1. zinc-blende Si$_{0.5}$Ge$_{0.5}$, interstitial H atom, ordered alloy, total magnetic moment 1 μB for q = 0 and 0 μB for q = -1: DD-r2SCAN + one-dimensional multiphonon theory with HSE06 coupling (remark: one charge is never the lowest (negative U); from an extrapolated curve; near or past the s-wave limit, so it only shows fast capture; depends on where the coupling is taken; such values missed their lab check badly, and real capture can be far faster) σ$_p$(T = 300 K) for direct multiphonon capture of a hole at a defect of charge -1 2.4e-13 cm²
2. the reaction SiHCl* → SiH* + Cl* on Cu(111): harmonic transition-state theory on rev-vdW-DF2 (remark: this method missed its lab check on barriers) log10(k$_1$/s⁻¹), forward step, T = 200 °C 9.5, log10(k$_1$/s⁻¹), forward step, T = 300 °C 10.0, log10(k$_1$/s⁻¹), forward step, T = 400 °C 10.3, common logarithm of the rate constant of the back reaction in s⁻¹ per site, at 300 °C and unit coverages 9.8
3. NbAl$_3$ [I4/mmm, no. 139], single Nb self-diffusion hop by the vacancy mechanism, D0_22 (tI8) polymorph, migration path of 3.83 Å, initial-to-final site vector (-1, 0, 0) in crystal coordinates: RPBE (remark: not checked against measurements; another atom leaves its site on the way) migration barrier 6.90 eV
4. amorphous SiOCN network in which 11% of the atoms are hydrogen (simulation cell Si$_{40}$O$_{40}$N$_{18}$C$_{10}$H$_{14}$), reaction Si-C + H2O → Si-OH + H-C of one molecule with one Si-C bond, at a representative 1.88 Å Si–C bond, attacked Si coordinated by 2 O, 1 N and 1 C, leaving C by 2 H and 2 Si at 106°, 106° and 129° to the bond: r2SCAN+rVV10 (remark: this method missed its lab check on reaction energies; the glass is a bond-switching model) Gibbs energy of reaction Δ$_r$G (25 °C, all partial pressures 1 bar) 0.69 eV, Gibbs energy of reaction Δ$_r$G (400 °C, all partial pressures 1 bar) 1.34 eV, Gibbs energy of reaction Δ$_r$G (900 °C, all partial pressures 1 bar) 2.17 eV